{"formula": "gaseous CoH(CO)4", "case": "name: tetracarbonylhydridocobalt", "xc": "ωB97X-D3(BJ)", "θ_max(C–Co–H) [deg]": 180}